DFT-PBEsol predicts that cubic Rb2WBr6(111) surface (space group Fm-3m, #225) (slab thickness = 6.0 Å) has a surface energy of 0.1 J/m².